GGA-PBEsol gives Mn3Ga2Al2 [C2/m] a lowest optical phonon at the zone centre (negative if imaginary) of 133.4 cm⁻¹.
N12 predicts that the point defect Ga_Mg (site 2 of 2) in Mg2ZnWO6 [R3, No. 146] (substituted fraction x = 1/8) has a net spin moment of the cell of 0.922 μB and a largest spin moment on one atom of 0.198 μB.
rVV10 gives a two-dimensional (2D) nanosheet of YHSe2 [P21/m, No. 11] (2-layer stack) a cleavage energy of 0.33 J/m².
HSE gives the point defect V_Mg^0 (next to 4 Mg and 12 Zn) in Mg3AgZn8 [P3m1, No. 156] (36-site supercell, all Δμ = 0 relative to the elemental phases) (remark: doubtful: it includes the strain energy of another functional's geometry) a defect formation energy of 1.09 eV.